Computed values

Within DFT-LDA, a (100) slab of Ru4Ir4Co (slab thickness of about 8 Å, surface indexed in the ordered cell) is found to have a D(E) averaged from about 0.2 eV below to about 0.2 eV above E_F of 1.448 states/eV per atom, a near-E_F spin polarization of -1.16 % and a maximum local spin moment of 0.108 μB.
Within mTASK, InAl4AsP4 (Imm2) is found to have an average electron effective mass of 0.34 m_e.